Computed values

HISS gives the (010) surface of Pd5Se [C2/m, monoclinic] (thickness t = 6.5 Å) (remark: doubtful: it includes the strain energy of another functional's geometry) a specific surface energy of 0.95 J/m2.
r2SCAN gives the (001) surface of VYGe [P4/nmm, tetragonal] (thickness t = 7.6 Å) (remark: doubtful) a specific surface energy of 0.93 J/m2.